DFT results

CuNb4Si (space group #124) by r2SCAN => wavelength of the dip in reflectivity 700 nm, reflectivity at the dip wavelength 57 %
FeMoP2 (space group #194) by r2SCAN => wavelength of the dip in reflectivity 540 nm, reflectivity at the dip wavelength 43 %
Zr4Co3Ga16 (space group P4/mmm) by r2SCAN => wavelength of the dip in reflectivity 490 nm, reflectivity at the dip wavelength 50 %
Ca5Y3S8 (space group R-3m) by r2SCAN => wavelength of the dip in reflectivity 570 nm, reflectivity at the dip wavelength 3 %
AlRhRuSc (space group #216) by r2SCAN => wavelength of the dip in reflectivity 490 nm, reflectivity at the dip wavelength 32 %
CrFeV2 (space group #123) by r2SCAN => wavelength of the dip in reflectivity 630 nm, reflectivity at the dip wavelength 53 %
Ba3F2N5Ta2 (space group #139) by r2SCAN => wavelength of the dip in reflectivity 410 nm, reflectivity at the dip wavelength 21 %
AgMgZn (space group #74) by r2SCAN => wavelength of the dip in reflectivity 450 nm, reflectivity at the dip wavelength 67 %
HfNiPtIn (space group F-43m) by r2SCAN => wavelength of the dip in reflectivity 520 nm, reflectivity at the dip wavelength 38 %
Ge2IrNiSr2 (space group #72) by r2SCAN+rVV10 => wavelength of the dip in reflectivity 460 nm, reflectivity at the dip wavelength 30 %
FeGaNNi2 (space group #123) by r2SCAN => wavelength of the dip in reflectivity 550 nm, reflectivity at the dip wavelength 39 %
GdTl (space group #123) by r2SCAN => wavelength of the dip in reflectivity 690 nm, reflectivity at the dip wavelength 51 %
CSSc4Se2 (space group #10) by r2SCAN => wavelength of the dip in reflectivity 700 nm, reflectivity at the dip wavelength 24 %
CaInRh2 (space group #225) by r2SCAN => wavelength of the dip in reflectivity 670 nm, reflectivity at the dip wavelength 48 %
Rh2IrGa4 (space group Cmmm) by r2SCAN => wavelength of the dip in reflectivity 660 nm, reflectivity at the dip wavelength 47 %
SrCo2In9 (space group P6/mmm) by r2SCAN => wavelength of the dip in reflectivity 570 nm, reflectivity at the dip wavelength 60 %
LaPd6Ti (space group #123) by r2SCAN => wavelength of the dip in reflectivity 480 nm, reflectivity at the dip wavelength 52 %
Ge2LiSr (space group #62) by r2SCAN => wavelength of the dip in reflectivity 540 nm, reflectivity at the dip wavelength 32 %
Al2Au4Zn (space group #55) by r2SCAN => wavelength of the dip in reflectivity 580 nm, reflectivity at the dip wavelength 61 %
CaCuSi2 (space group Cmcm) by r2SCAN => wavelength of the dip in reflectivity 490 nm, reflectivity at the dip wavelength 44 %
Pd2Rh2Ti3 (space group #12) by r2SCAN => wavelength of the dip in reflectivity 610 nm, reflectivity at the dip wavelength 52 %
cubic perovskite strontium ferrate(IV) (space group #221) by r2SCAN+U => wavelength of the dip in reflectivity 720 nm, reflectivity at the dip wavelength 17 %
Al6CaIr (space group #123) by r2SCAN => wavelength of the dip in reflectivity 620 nm, reflectivity at the dip wavelength 44 %
Zr3N2 (space group P-3m1) by r2SCAN => wavelength of the dip in reflectivity 660 nm, reflectivity at the dip wavelength 53 %